According to DFT (r2SCAN), tetragonal ScAg$_2$In$_4$ (P4/mmm, #123) has a reflectance (450 nm) of 60 %, a reflectance (550 nm) of 61 %, a reflectance (633 nm) of 62 % and a reflectance (650 nm) of 63 %.